Crystal & Theory & Remark & ΔH‡(298 K) relative to separated reactants on the singlet surface [kJ/mol] \\
\hline
bimolecular gas-phase O-transfer step from Co(CH₂CHCH₂)(CO)₂ + N₂O to CoO(CH₂CHCH₂)(CO)₂ + N₂ & ωB97M-V//ωB97X-D3(BJ) (ωB97X-V for some structures) & this method missed its lab check on activation energies; spin-contaminated; a far lower saddle may exist & 97.7 \\